- In5N2PAs2 (Cm), neutral As vacancy (site 1 of 2), 30-atom cell: DFT-PBEsol avg. 1NN radial relaxation around the defect (+ outward, − inward) -0.278 Å, maximum atomic displacement in the host lattice 0.440 Å
- RaBe₂P₂ (I4/mmm), (100) face, 5.6 Å thick film: DFT-HSE06 ionization potential (IP) 4.1 eV